DFT results

| Compound | Space group | System | Method | Longest distance from Cr to its first shell of neighbours [Å] | Strain normal to the (001) plane [%] |
|---|---|---|---|---|---|
| Hf2CrN3 | Immm | -1.5% biaxial strain in the (001) plane | r2SCAN meta-GGA | 2.206 | 1.139 |